DFT results

amorphous Ga-Zn oxide (Ga:Zn = 5:1), Ga atom (bonded to 5 O; 3.49 Å from the defect) at an O vacancy with one H 2.1 Å away (charge -1; as H on metal; the missing O was bonded to 3 Ga; the metals nearest to the vacant site are Ga at 1.5 Å, Ga at 1.7 Å, Ga at 2.5 Å, Ga at 3.5 Å and Zn at 3.5 Å) by LAK on r2SCAN geometries (remark: such values missed their lab check; a learned potential made the glass; metals trap two of the electrons; the sign means little, as η is near 1) => quadrupole coupling C_Q of ⁷¹Ga -11.3 MHz